Simulation summary

Calculations on gaseous TeCl(NHMe) (name: chloro(methylamido)tellurium) with ωB97M-V without VV10//ωB97X-D3(BJ) yield a dipole moment of 2.18 D.
Calculations on substitutional Ti at a site 2.1 Å below the Ru(0001) surface with rev-vdW-DF2 (remark: this method missed its lab check on pure metals) yield a substitution energy (Ti taken from solid Ti, Ru returned to solid Ru) of -1.50 eV and a segregation energy (from the like site 4.2 Å deep, negative if this site is favored) of -0.53 eV.
Calculations on the reaction SiH4(g) → SiH3* + H* (dissociative adsorption; SiH3 goes to the Ge atom and H to the Si atom) at the two atoms of one dimer (bare Si and bare Ge) on otherwise hydrogen-covered silicon (001)-(2×1) surface (in-plane supercell area 2.36 nm²) with transition-state theory on ωB97M-V//r²SCAN+rVV10 (remark: r2SCAN+rVV10 missed its lab check on barriers) yield a log10 of the rate constant of crossing the barrier in s⁻¹ (from the adsorbed state, 800 °C) of 10.2 and a log10 of the rate constant of crossing the barrier in s⁻¹ (from the adsorbed state, 1000 °C) of 10.5.
With HSE06 on r²SCAN geometries, we obtain for a Ga atom (neighbours O at 1.82, 1.91 and 1.99 Å; nearest metal Zn at 2.81 Å; 2.94 Å from the defect) with the most spin in its sphere at an O vacancy holding one H (charge 0; as H on metal; the missing O was bonded to 2 Ga and 1 Zn; nearest metals Ga at 1.8 Å, Zn at 2.0 Å, Ga at 2.9 Å, Zn at 3.0 Å and Zn at 3.1 Å) in amorphous Ga-Zn-O with Ga:Zn = 1:1 (remark: not checked against measurements; a learned potential made the glass; this method's Ga and In couplings were 30 to 70% too small in two measured radicals; the isotropic part lacks core polarization; this form is never the stable one in HSE06) an isotropic ⁶⁹Ga hyperfine coupling of 2378 MHz, a principal ⁶⁹Ga hyperfine value (smallest in size) of 2304 MHz, a principal ⁶⁹Ga hyperfine value (middle in size) of 2306 MHz and a principal ⁶⁹Ga hyperfine value (largest in size) of 2523 MHz.